Calculated properties

r2SCAN run on trigonal In2N6Sc3Y in No. 156 finished: ΔEf = -1.4 eV/atom